Computed values

Ga2MgO4 (space group P4122), temperature: 300, grain: 50 by Boltzmann equation in PET-MAD, on a structure that the potential relaxed and DFT didn't → orientationally averaged lattice thermal conductivity κ_lat with grain-boundary scattering (d = 50 nm, T = 300 K, ML potential, BTE) 7.31 W/m-K
In7Te10 (space group R32), temperature: 300, grain: 50 by Boltzmann equation in PET-OMat, on a structure that the potential relaxed and DFT didn't → orientationally averaged lattice thermal conductivity κ_lat with grain-boundary scattering (d = 50 nm, T = 300 K, ML potential, BTE) 0.31 W/m-K